First-principles data

Q: What does PBE0-D3(BJ) give for the gas-phase reaction Ge(CF3)Cl3 → GeCl3 + CF3?
A: The bond dissociation enthalpy, ΔH_298 is 264.4 kJ/mol and the ΔS_rxn at 298 K and 1 bar is 187 J/(mol K).

Q: What does r2SCAN+rVV10 give for WF6 on amorphous Si2N2O with NH2, OH and NH surface densities of 1.7, 3.4 and 3.4 nm⁻² (coverage 0.85 per nm², intact) (remark: one small patch, and a learned potential made the glass; the surface is metastable, as it has a lower form; a bond of the surface opens)?
A: The surface distortion energy is 3.01 eV, the E(adsorbate in adsorbed geometry) − E(relaxed free adsorbate) is 3.51 eV, the interaction energy of the deformed adsorbate and surface is -7.83 eV and the nonlocal dispersion component of E_ads is -0.37 eV.

Q: What does PBE0-D3(BJ) on r2SCAN+rVV10 geometries give for the reaction Si-CH3 + H2S → Si-SH + CH4 of one molecule with one Si-CH3 bond in hydrogenated amorphous SiCN with 39 atomic percent hydrogen (simulated as Si36N22C28H54) (at one 1.85 Å bond picked as typical, with the attacked Si bonded to 1 H, 2 N and 1 C, and the leaving C to 3 H and 1 Si at angles of 110°, 111° and 111° to the bond) (remark: the glass is a bond-switching model)?
A: The theoretical Γ-point band gap of the cell before the molecule is introduced is 5.49 eV, the theoretical Γ-point electronic gap of the cell in the initial state (molecule in place, not yet reacted) is 5.55 eV, the theoretical E_LUMO − E_HOMO at Γ for the TS cell is 4.98 eV and the theoretical Γ–Γ gap of the periodic cell in the product configuration is 5.53 eV.

Q: What does r2SCAN+rVV10 give for P on the S sublattice in 2D Janus MoSSe (2H, free-standing monolayer)?
A: The q at E_F = E_VBM + E_g/2 is -1 e.